DFT results

We ran DFT-PBEsol on monoclinic CuAu<sub>2</sub>FrSe<sub>2</sub> (C2/m) (+2% uniaxial strain along [010]) and found that its volume is 31 Å³/atom.
We ran HSE12s on ZrNi2P2 (I4/mmm) (+1% biaxial strain in the (100) plane) and found that its volume is 13 Å³/atom.
We ran hybrid DFT (HSE06) on orthorhombic Al<sub>3</sub>MgBa (F222) and found that its volume is 25 Å³/atom.
We ran rVV10 on orthorhombic ordered TlOCl<sub>0.5</sub>I<sub>0.5</sub> (Pmm2) (+3.6% biaxial strain in the (001) plane) and found that its volume is 25 Å³/atom.
When tetragonal ordered Mg<sub>0.2</sub>Zn<sub>0.8</sub>Te (I-4) is calculated with DFT-PBEsol, the volume is 29 Å³/atom.
When monoclinic Ag<sub>2</sub>CuO (C2/m) is calculated with MACE-MPA-0 (machine-learned potential), the volume is 14 Å³/atom.
When RhPt3 (Pm-3m) is calculated with DFT (r2SCAN), the volume is 15 Å³/atom.
We ran HSE12s on rhombohedral GeSi<sub>8</sub>C (R3m) (+1.5% biaxial strain in the (10-10) plane) and found that its volume is 19 Å³/atom.